compound & symmetry & case & theory & remark & result \\
\hline
Ga4NAsPSb & No. 5 & - & GGA-PBEsol & doubtful & hole mass (harmonic mean over directions) 0.175 m_e \\
Rb2SrSn2Se4 & C2/m & - & r²SCAN & doubtful & hole mass (harmonic mean over directions) 0.636 m_e \\
Al6PAs2Sb3 & No. 8 & - & GGA-PBEsol & - & hole mass (harmonic mean over directions) 0.215 m_e \\
Ca2MgO3 & No. 164 & - & GGA-PBEsol & - & hole mass (harmonic mean over directions) 0.891 m_e; shear modulus (Hill average) 80.78 GPa; Young's modulus (Hill average) 199.4 GPa; elastic constant C11 225.4 GPa; elastic constant C12 78.97 GPa \\
ScInCrF6 & C2 & - & PBEsol+U & doubtful & hole mass (harmonic mean over directions) 8.717 m_e \\
BaSrTiSnO6 & F-43m & - & WC & doubtful & hole mass (harmonic mean over directions) 1.116 m_e \\
HgZn2S3 & No. 160 & - & r2SCAN+SOC & - & hole mass (harmonic mean over directions) 0.418 m_e \\
Be2SeTe & I-42d & - & WC & - & hole mass (harmonic mean over directions) 0.399 m_e \\
BaSrCa2Bi2S & No. 42 & - & r²SCAN & - & hole mass (harmonic mean over directions) 0.479 m_e; energy of mixing from Sr2Ca2Bi2S and Ba2Ca2Bi2S in the I4/mmm structure 2.101 meV/atom \\
SnZrBr6 & R-3 & - & GGA-PBEsol & - & hole mass (harmonic mean over directions) 1.087 m_e; shear modulus (Hill average) 10.48 GPa; Young's modulus (Hill average) 26.12 GPa; elastic constant C11 29.46 GPa; elastic constant C12 6.88 GPa \\
K4Cu2SbBi & No. 38 & - & N12 & doubtful & hole mass (harmonic mean over directions) 0.600 m_e \\
BeCdSe2 & No. 33 & - & TASK & - & hole mass (harmonic mean over directions) 0.475 m_e \\
BaSe2O5 & No. 15 & nanosheet, 1 layer thick & r2SCAN+D3(BJ) & doubtful & hole mass (harmonic mean over directions) 5.888 m_e \\
Fe4As3PSe4 & No. 1 & - & HSE & - & hole mass (harmonic mean over directions) 0.888 m_e; energy of mixing from FePSe and FeAsSe in the P21/c structure 8.276 meV/atom \\
Fe4Si5Ge3 & C2 & - & SCAN & - & hole mass (harmonic mean over directions) 0.249 m_e; energy of mixing from FeGe2 and FeSi2 in the P42/mnm structure 16.39 meV/atom \\
SnSe5 & No. 12 & - & r²SCAN & doubtful & hole mass (harmonic mean over directions) 0.484 m_e \\